Calculated properties

Task: estimate the r2SCAN result for V2Pt9Zn [P4/mmm].
Answer: average Bader volume of V 9.0 Å^3, average Bader volume of Pt 16.5 Å^3 and average Bader volume of Zn 10.0 Å^3

Q: What does r2SCAN give for Ba2NdAlO5 [P2_1]?
A: The bulk-to-shear modulus ratio is 1.65, the longitudinal sound velocity is 4.58 km s⁻¹, the speed of sound (transverse waves) is 2.65 km s⁻¹, the mean acoustic wave velocity is 2.94 km s⁻¹, the TD is 342 K and the glass limit of κ_lat is 0.84 W/(m K).

Task: estimate the r2SCAN result for RbFeCrS3 [P21/m].
Answer: 4p orbital population per Rb atom (occupied states) 6.0, occupied Rb 4p band center relative to the Fermi level -11.68 eV, 3d orbital population per Fe atom (occupied states) 6.4, occupied Fe 3d band center relative to the Fermi level -3.47 eV, 3d orbital population per Cr atom (occupied states) 4.7 and occupied Cr 3d band center relative to the Fermi level -2.74 eV

Task: estimate the r2SCAN result for Co9Si4B2 [I-42m].
Answer: Co 3d PDOS at EF (states/eV/Co atom) 0.35, Si 3p PDOS at EF (states/eV/Si atom) 0.12 and B 2p PDOS at EF (states/eV/B atom) 0.10

Q: What does r2SCAN give for Y3CuGa3Ge2 [P-62m]?
A: The shortest Cu–Ga bond length is 2.63 Å, the shortest Ga–Ge bond length is 2.76 Å and the shortest Y–Cu bond length is 2.80 Å.

Task: estimate the r2SCAN+U result for CsZnMoF6 [Imma].
Answer: net spin moment 0.33 μB per atom

Task: estimate the r2SCAN+rVV10 result for Y4ZnTe3 [Cmmm].
Answer: product of resistivity and electron mean free path along the least favourable axis 46.1 ×10⁻¹⁶ Ω m²

Q: What does r2SCAN+U shifted to the HSE06 gap give for MgZnV2O6 [Cm]?
A: The energy at which direct absorption first reaches 1 per micrometre is 3.33 eV, the calculated blueshift of the absorption onset from the bandgap is 0.16 eV, the energy at which direct absorption first reaches 10 per micrometre is 4.05 eV, the direct optical absorption coefficient α at λ = 589 nm is 0.00 per μm and the ideal PCE at 0.5 μm absorber thickness (direct transitions only) is 1.8 %.

Q: What does r2SCAN give for WFeB [P-62m]?
A: The 5d orbital population per W atom (occupied states) is 4.9, the occupied W 5d band center relative to the Fermi level is -3.97 eV, the 3d orbital population per Fe atom (occupied states) is 6.8, the occupied Fe 3d band center relative to the Fermi level is -2.95 eV, the 2p orbital population per B atom (occupied states) is 2.7 and the occupied B 2p band center relative to the Fermi level is -4.78 eV.

Task: estimate the r2SCAN result for TiPdPtZn [F-43m].
Answer: volume 14.8 Å³ per atom

Task: estimate the r2SCAN result for Ti5S4 [I4/m].
Answer: mean Bader effective charge QB of Ti 1.16 e and mean Bader effective charge QB of S -1.45 e

Q: What does r2SCAN give for Li2SO4·H2O [P2_1]?
A: The average Bader volume of Li is 3.1 Å^3, the average Bader volume of H is 2.0 Å^3, the average Bader volume of S is 3.5 Å^3 and the average Bader volume of O is 17.7 Å^3.

Task: estimate the r2SCAN result for Zr5S2 [C2/c].
Answer: volume 19.6 Å³ per atom

Q: What does r2SCAN+U give for V2Si2O7 [P-1]?
A: The Vzz(V) is -8.08 ×10²¹ V/m², the EFG asymmetry parameter η at the V site is 0.75, the modulus of the vanadium nuclear quadrupole coupling e²Qq/h is 10.2 MHz, the highest V NQR frequency is 2.05 MHz, the Vzz(Si) is 1.93 ×10²¹ V/m² and the EFG asymmetry parameter η at the Si site is 0.52.

Q: What does r2SCAN+rVV10 give for Ca2PdGa [R3m]?
A: The wavelength at the reflectance minimum is 510 nm and the minimum reflectance of the dip is 49 %.

Task: estimate the r2SCAN result for SrPt2Ga4 [Pnma].
Answer: Vzz(Sr) 3.33 ×10²¹ V/m², EFG asymmetry parameter η at the Sr site 0.75, modulus of the strontium nuclear quadrupole coupling e²Qq/h 24.6 MHz and highest Sr NQR frequency 3.90 MHz

Task: estimate the r2SCAN result for Y10RuGa3 [P6_3/mmc].
Answer: volume 27.0 Å³ per atom

Task: estimate the r2SCAN result for Nb2NiRh3 [Cmmm].
Answer: K0 246 GPa

Q: What does r2SCAN give for RhPdGe [F-43m]?
A: The real dielectric function ε1(633 nm) is -2.8 and the ε2 at 633 nm is 19.

Task: estimate the r2SCAN result for CaTaPd6 [P4/mmm] (remark: metallic, and in good metals electrons carry most of the heat).
Answer: bulk-to-shear modulus ratio 2.10, longitudinal sound velocity 4.69 km s⁻¹, speed of sound (transverse waves) 2.53 km s⁻¹, mean acoustic wave velocity 2.83 km s⁻¹, TD 333 K and glass limit of κ_lat 0.85 W/(m K)

Task: estimate the r2SCAN result for Sr3In8Sn3 [Immm].
Answer: width of the hyperbolic region 0.00 eV and mean imaginary dielectric constant ε₂ due to interband transitions at wavelengths of 800 to 2500 nm 57

Task: estimate the r2SCAN result for BaLaAl2Ge [Cmcm].
Answer: bare Drude plasma energy 2.47 eV, smallest principal value of unscreened ħω_p 0.46 eV, energy of the lowest plasmon mode 11.81 eV, αs (opaque sample) 53 %, visible light transmittance of a 10 nm film 27 % and width of the hyperbolic region 0.01 eV

Task: estimate the r2SCAN result for Pt4Sn [I4/m].
Answer: enthalpy of formation -0.23 eV atom⁻¹

Task: estimate the r2SCAN result for NiPdAg [P4/nmm].
Answer: rigidity modulus 47.0 GPa, E-modulus 128 GPa, lateral contraction ratio ν 0.36, mass density 10.6 g cm⁻³, bulk modulus under hydrostatic loading 151 GPa and A^U 1.6